Computed values

DFT (r2SCAN) gives a neutral Ca vacancy (next to 8 Ca and 6 In) in Ca4In3 (space group R-3) (28-atom cell) an average outward relaxation of the first-neighbor shell around the defect of -0.036 Å and a largest displacement of a host atom of 0.304 Å.